Simulation summary

hydrogen interstitial (H_i) in amorphous Sn-Zn oxide with Sn:Zn = 1:1, q = -1, H–Sn = 1.77 Å, nearest O at 2.64 Å from H / r2SCAN (remark: a learned potential made the glass; this method's wavenumbers just missed their lab check) / highest harmonic wavenumber of H 1617 1/cm / net charge on H by Bader partitioning -0.39 e
silylated SiO2 (α-cristobalite, (101) face) with 2.4 –OSi(CH₃)₃ and 2.4 residual OH per nm², O atom (in a molecule with no bond to the surface; bonded to C; accepting an H bond from O) of intact adsorbed tBuCOOH, surface coverage 0.61 nm⁻² / HSE06 ΔSCF on r2SCAN+rVV10 geometries (remark: not checked against measurements; one of several forms of this termination; at best metastable, as a reacted form is lower) / core-level O 1s binding-energy shift (relative to O bonded to C in gaseous tBuCOOH) -0.93 eV
(2×1)-reconstructed Si0.5Ge0.5(100) surface with each dimer atom terminated by one hydrogen atom, etch step (*Ge)2(*SiH)Ge• + SF6(g) → (*Ge)2(*SiH)GeF + SF5(g) (the dangling bond taking F from SF6), 1.22 nm² slab model / r2SCAN+rVV10 (remark: one random arrangement of the alloy) / bond length d_Ge–F in the product for the bond formed in the reaction 1.77 angstrom
zinc blende GaN with Be on 12.5% of the cation sites and Ge on 12.5% of the cation sites, stress-free, one quasi-random Ga36Be6Ge6N48 cell / PBEsol (remark: not checked against measurements) / energy referenced to the wurtzite polymorph -15.7 meV per formula unit
V_O filled by one H in amorphous In-Ge-O, In:Ge = 5:1 / DD-PBE0 (remark: a learned potential made the glass; not checked against measurements; some of its traps are shallow in r2SCAN, and may ionise in a larger cell) / standard deviation of the ε(+1/-1) transition level across defect sites 0.38 eV / std. dev. of ε(+1/-1) across sites, each charge state taken after any hop to lower energy 0.34 eV
one Co atom coadsorbed with 0.25 monolayer of Cl on Cu(100) / PBEsol (remark: not checked against measurements; the added element's arrangement is assumed) / adatom migration barrier for hopping in the most favourable direction 0.361 eV
monoclinic hafnium dioxide (No. 14), In-H pair (In_Hf–H_i), charge +1, spin 1/2, about C1 symmetry, nucleus: Hf with 7 O at 2.05 to 2.27 Å, 2.11 Å from the atom with the most spin / DD-PBE0 on HSE06 geometries (remark: the isotropic part lacks core polarization) / A_iso(¹⁷⁷Hf) -15.6 MHz / axial part (A∥ − A_iso)/2 of the ¹⁷⁷Hf hyperfine tensor -0.63 MHz
Si (elemental silicon) (No. 227), interstitial Ga at the perfect screw dislocation, Burgers vector 1/2⟨110⟩, line along ⟨110⟩, core structure: glide set, reconstructed with a double period, one defect per 15.4 Å of line / HSE06 on r2SCAN geometries (remark: the same calculation in r2SCAN missed its lab check) / defect–dislocation binding energy at EF = EV + 0.22 eV, positive for attraction 1.37 eV / defect–dislocation binding energy at EF = EV + 0.95 eV, positive for attraction 2.13 eV
α-aluminium oxide (No. 167), Ni replacing Al, charge -1, spin 1, about C3 symmetry, nucleus: Al with 6 O at 1.81 to 1.99 Å, 3.21 Å from the atom with the most spin, mean of 3 alike / r2SCAN on HSE06 geometries / quadrupole coupling constant CQ(²⁷Al) -3.71 MHz / Voronoi spin population of the atom 0.001 electrons
(001) superlattice composed of the perovskites BaTiO3 and BaZrO3, 2 and 2 cation planes in turn, stress-free, space group Pnc2, pseudocubic axes a ≤ b / PBEsol (remark: not checked against measurements) / avg. Ti polar shift ∥ a 0.168 angstrom / site-averaged Ti polar displacement δb 0.168 angstrom / average Ti polar off-centering along c 0.000 angstrom
titanium tantalum nitride (TiTaN2) (No. 141), Be in an interstitial position, ordered phase of the alloy / r2SCAN (remark: not checked against measurements) / Be defect formation energy (reference: elemental bulk Be) 3.63 eV
magnesium zinc oxide (MgZnO2) (No. 26), Pt replacing Zn, ordered phase of the alloy / HSE06 / most positive thermodynamically stable charge state 2 e
V2AlC (vanadium aluminium carbide) (No. 194), interstitial Mn diffusion / PBEsol on r2SCAN geometries / m_Mn, lowest-energy state 0.68 μ_B
V-substituted β-Ga2O3 (C2/m, V on Ga sites, V/(V+Ga) = 8.33 at.%, 3.2×10²¹ cm⁻³), neutral dopants periodically arranged on sites with 6-fold oxygen coordination, undoped lattice constants from r2SCAN, SOC omitted / r2SCAN (remark: not checked against measurements) / E − E_VBM of the second-lowest minority-spin V d level in the conduction band, band average 6.06 eV / energy of the bottom of the second-lowest minority-spin vanadium d level in the conduction band above the valence-band maximum 5.34 eV / top of the second-lowest minority-spin V d state within the conduction band, measured from the VBM 7.74 eV / occupation of the second-lowest minority-spin V d level in the CB 0.0 % / V character of the second-lowest minority-spin V-d level in the CB 60 %
4H-SiC (P63mc), O on C's site next to Ti on Si's site, in its lowest form at each charge / r2SCAN (remark: not checked against measurements) / charge-state transition level (+2/+1) referenced to the VBM 1.35 eV / pressure coefficient of ε(+2/+1) − EV 6 meV/GPa / ∂(E_CBM − ε(+2/+1))/∂P -4 meV/GPa
Ni2Si (dinickel silicide) (No. 62), freestanding 0.74 nm (100) film, 18-layer slab, Ni-terminated on both sides, outermost Ni–Ni interlayer spacing 0.63 Å before relaxation, transport along [001] at 300 K / r2SCAN (remark: not checked against measurements) / width-normalized ballistic conductance 5.20 G₀/nm / ballistic conductance per unit cross-sectional area 0.545 ×10¹⁵ S/m² / bulk-normalized ballistic conductance per area 0.902 / σ/σ_bulk (same constant τ) 0.596
amorphous mixed oxide of indium, gallium and zinc in the atomic proportions 1:4:1, O vacancy holding one H (charge 0; as H on metal; the missing O was bonded to 1 In and 2 Ga; nearest metals Ga at 1.7 Å, In at 2.2 Å, Ga at 2.9 Å, Ga at 3.2 Å and Ga at 3.6 Å) / LAK on r2SCAN geometries (remark: not checked against measurements; a learned potential made the glass; it may ionize in a larger cell; this form is never the stable one in HSE06) / second-moment width √M2 of the full In, Ga and H ESR hyperfine envelope 133.0 mT / standard deviation of the full EPR spectrum due to In, Ga and H hyperfine splittings excluding the largest-contributing nucleus 13.7 mT / spin PR (fraction of the ~170-atom supercell) 0.032
saddle point for the gas-phase NbF5 + GeH4 → NbHF4 + GeH3F ligand-exchange reaction, reaction path with 2S+1 = 1 / ωB97X-D3(BJ) / imaginary frequency magnitude 303 1/cm / Nb···Ge separation in the additional bonding contact between the reactants 3.17 angstrom / order of the additional niobium-germanium bond between the two reacting species from Mayer analysis 0.18 / Hirshfeld charge of the first reactant fragment -0.13 e
reaction Cu(dmap)2* → Cu(dmap)* + dmap* on Al-terminated θ-CuAl2(001) precovered with 16.4 H per nm², 1.83 nm² cell, dmap: 1-dimethylamino-2-propoxide / harmonic transition-state theory on r2SCAN+rVV10//rev-vdW-DF2 (remark: the same calculation in rev-vdW-DF2 missed its lab check on clean surfaces' barriers; the surface itself rearranges; a bond is so stretched that an adsorbate may be little more than its pieces; the layer rearranges into a higher form than its reference, and a lower one may exist; an adsorbed state may be short-lived; it may split as it lands; may include a further rebuilding of the surface; may be too fast, as any rise to the separated fragments isn't counted) / log10 k_fwd (s⁻¹) at 200 °C 7.0 / log10 k_fwd (s⁻¹) at 300 °C 8.0 / log10 k_fwd (s⁻¹) at 400 °C 8.8
amorphous InGaZnO4 network, reaction In-O + H2 → In-H + H-O of one molecule with one In-O bond, a single representative In–O bond, 2.18 Å, whose attacked In has 5 O nearest neighbours and whose leaving O has 1 Ga, 1 Zn and 1 In at angles of 114° and 126° to it / PBE0-D3(BJ) on r2SCAN+rVV10 geometries (remark: a learned potential made the glass) / calculated gamma-point energy gap of the simulation cell before exposure to the molecule 3.24 eV / calculated Γ–Γ gap of the periodic cell at the reactant-complex geometry 3.36 eV
wurtzite beryllia (No. 186), Fe replacing Be / r2SCAN with HSE06 band edges (remark: this method missed its lab check on levels) / zero-phonon line energy E_ZPL for capture of an electron by the defect with charge +1 5.77 eV / Franck–Condon shift for electron capture at charge +1 1.03 eV / mean phonon energy Eph for capture of an electron by the +1 charge state 111 meV / lower-bound estimate of the Huang–Rhys parameter S for electron trapping in charge state +1 9.3 / classical NMP barrier (e⁻ capture, initial charge state +1) 5.44 eV / emission FWHM at 300 K for electron capture in charge state +1 0.81 eV
HfC (hafnium monocarbide) (No. 225), Pt replacing Hf, element-rich limits at μi = μi(pure element) or where a vacancy formation energy reaches zero, other compounds neglected / PBEsol on r2SCAN geometries (remark: not checked against measurements) / solution energy of Pt under Hf-rich conditions, relative to bulk Pt 4.30 eV / solution energy of Pt under C-rich conditions, relative to bulk Pt 3.08 eV
reaction Mo(CH3NCH2)(N(CH3)2)* → Mo(N(CH3)2)* + CH3NCH2* on Mo/Si-terminated tetragonal MoSi2(110) / optB88-vdW//rev-vdW-DF2 (remark: this method puts whole depositions too far uphill) / reaction energy at infinite separation of the adsorbed species 0.60 eV
antiferrodistortive strontium titanium oxide, Mn replacing Ti, charge 0, spin 3/2, about C1 symmetry, nucleus: O with 1 Mn at 1.86 Å, 1 Ti at 2.07 Å and 4 Sr at 2.68 to 2.76 Å, 1.86 Å from the atom with the most spin, mean of 2 alike / r2SCAN on HSE06 geometries (remark: some of the distortion may be the host's own; its structure isn't quite that of the measured centre; in a test radical the isotropic part was over 25% off the all-electron value) / isotropic ¹⁷O hyperfine constant A_iso -2.11 MHz / A_dip(¹⁷O) (A∥ = A_iso + 2A_dip) 3.78 MHz
Ag transport along the (10-11)/[1-210] symmetric tilt grain boundary in hexagonal close-packed Ru / r2SCAN (remark: this method missed its lab check) / migration barrier of the Ag_Ru–V_Ru complex in the [1-210] direction 2.17 eV / migration barrier of the Ag_Ru–V_Ru complex in the [10-1-2] direction 2.79 eV
V_O + 2F defect close to the Al2O3/Al0.25Ga0.75N(0001) interface, amorphous Al2O3 on Al0.25Ga0.75N(0001) (Ga face), interface no. 1, 0.8 Å from the interface into the Al2O3 / r2SCAN (remark: one site in one model; shallow levels aren't counted) / thermodynamically stable charge state for all Fermi levels in the Al0.25Ga0.75N gap 0.00 e
a-GaZnO (Ga:Zn = 1:2), Zn atom (bonded to 4 O at 1.87 to 2.07 Å), defect-free quenched configuration #7 / HSE06 on r2SCAN geometries (remark: such values missed their lab check; a learned potential made the glass; the sign means little, as η is near 1) / C_Q (e²qQ/h) of ⁶⁷Zn 20.9 MHz
SiO2/GaN(1-100) interface, Ga atom (bonded to 3 N at 1.85 to 1.88 Å; 2.3 Å from the defect's centre; 1.0 Å into the GaN from the interface) at a Ga dangling bond (backed by three N) with added H (charge +2; 0.3 Å into the amorphous SiO2 from the interface) in a stack / r2SCAN ΔSCF on HSE06 geometries (remark: atoms' shifts narrowly missed their lab check; one small model of the interface; the passivant doesn't stay bonded at the defect; a bond of the stack has broken; the defect has rebonded away from its first site) / Ga 2p BE shift (reference: mean line position inside defect-free GaN) 2.00 eV
Hf(CH3)2Cp adsorbed on Hf/N-terminated HfN(100) / optB88-vdW//rev-vdW-DF2 (remark: the same calculation in rev-vdW-DF2 missed its lab check) / ΔEf (vs. Hf(s), CH4(g), H2(g)) 3.88 eV
saddle point for the gas-phase PtH(CH3)(CO)2 + BH3 → PtH2(CO)2 + BH2CH3 ligand-exchange reaction, reaction path with 2S+1 = 1 / ωB97X-D3(BJ) / imaginary frequency magnitude 155 1/cm / Pt···B separation in the additional bonding contact between the reactants 2.47 angstrom / order of the additional platinum-boron bond between the two reacting species from Mayer analysis 0.19 / Hirshfeld charge of the first reactant fragment 0.27 e
clean GaN(10-10), reaction AsH3(g) → AsH2* + H* (dissociative adsorption; AsH2 goes to the Ga atom and H to the N atom) at two top atoms that face each other across a trough (bare Ga and bare N), 1.32 nm² cell / r2SCAN+rVV10 / d_As-Ga (new bond, final state) 2.45 angstrom / d_H-N (new bond, final state) 1.02 angstrom
a-InGaO (In:Ga = 2:1), O atom (bonded to 2 In and 1 Ga; 3.99 Å from the defect) (the higher in shift of 2 such) at an O vacancy holding one H (charge -1; as H on metal; the missing O was bonded to 4 In; nearest metals In at 2.0 Å, In at 2.2 Å, In at 2.4 Å, In at 2.6 Å and Ga at 3.4 Å) / r2SCAN (remark: not checked against measurements; a learned potential made the glass; it may ionize in a larger cell; metals trap two of the electrons, and in HSE06 such forms are almost never as stable as charge +1; includes a lasting rearrangement of the glass; without the cell's charged background, about 0.2 eV higher per unit of positive charge; with the core hole its sign may differ) / ΔEB(O 1s, initial state) with respect to the pristine-film O average 0.27 eV / initial-state O 1s core-level binding energy shift relative to the same atom in the defect-free structure -0.06 eV